According to r²SCAN+rVV10, tetragonal Sr2PtSbN (P4/mmm) has a width of hyperbolic range of 2.23 eV and a mean interband ε2 from 800 to 2500 nm of 4.6.
According to r2SCAN, tetragonal ZrAuSn2 (P4/mmm) has a width of hyperbolic range of 0.00 eV and a mean interband ε2 from 800 to 2500 nm of 45.
According to r²SCAN+rVV10, rhombohedral SbAsP2 (R3m) has a width of hyperbolic range of 0.00 eV and a mean interband ε2 from 800 to 2500 nm of 17.
According to r2SCAN, tetragonal Sc3AgZn2 (P4/mmm) has a width of hyperbolic range of 0.00 eV and a mean interband ε2 from 800 to 2500 nm of 22.